Calculated properties

Within r²SCAN, Sn substituting for Ga (SnGa) in YPd5Ga (P4/mmm, tetragonal) (1 out of 4) is found to have a substitution energy of 0.16 eV.

As substituting for Ge (AsGe) in ordered Ge0.125Si0.875 (R-3m, rhombohedral) (in-plane biaxial strain of +0.8%, (0001) orientation (pseudocubic {111}), 1-in-4 substitution) was studied in SCAN+rVV10 (remark: doubtful: it includes the strain energy of another functional's geometry), where its substitution energy equals -0.33 eV.

Ti substituting for Nb in LiNbTe2 (P63/mmc) (1 in 8) was studied in r2SCAN+D3(BJ)-ATM, where its substitution energy equals -0.50 eV.

Within DFT-LDA, B substituting for Si (BSi) (site 6 of 6) in Si2CGe (Pmm2, orthorhombic) (1 out of 24) (remark: doubtful: it includes the strain energy of another functional's geometry) is found to have a substitution energy of -0.87 eV.

Zr substituting for Ta (ZrTa) in NaBi2TaO6 (R3, rhombohedral) (1 out of 4) was studied in HSE, where its substitution energy equals 0.75 eV.

Cd substituting for Al (site 4 of 5) in Ti4CuAl5 (P3m1) (1 in 20) was studied in GGA-PBEsol, where its substitution energy equals 0.85 eV.

Within OFR2, Ag substituting for Ir in Nb6IrNi (Pm-3) (1 in 4) (remark: doubtful: it includes the strain energy of another functional's geometry) is found to have a substitution energy of 2.76 eV.

Fe substituting for Co (FeCo) in Y5Co2Pt (Fmmm, orthorhombic) (1 out of 8) was studied in optPBE-vdW (remark: doubtful: it includes the strain energy of another functional's geometry), where its substitution energy equals 0.48 eV.